Calculations on substitutional Sb on the Si sublattice at the Σ5 (310)/[001] STGB in fluorite CoSi<sub>2</sub> (most favorable segregation site, 1 solute per 0.89 nm²) with r²SCAN yield a solute-to-nearest-Co distance for the Sb solute of 2.44 Å, a solute-to-nearest-Si distance for the Sb solute of 2.65 Å, a Bader partial charge of the Sb impurity atom of 0.30 e and a Voronoi atomic volume of segregated Sb of 16.3 Å³.